1. Hf5Te4 [I4/m, No. 87], Ca substituting for Hf (CaHf) (13-fold site), 1 in 15: MVS N(E) within ~0.4 eV of E_F 0.583 states/eV per atom
2. PdTeSe [P2_1/m, No. 11]: HSE03 N(E) within ~0.4 eV of E_F 0.386 states/eV per atom
3. YCu3P2 [P-3m1, No. 164]: GGA-PBEsol N(E) within ~0.4 eV of E_F 0.116 states/eV per atom
4. Pd2InGa [P6_3/mmc, No. 194], Cd substituting for In (CdIn), 1 in 8: r2SCAN-L N(E) within ~0.4 eV of E_F 0.314 states/eV per atom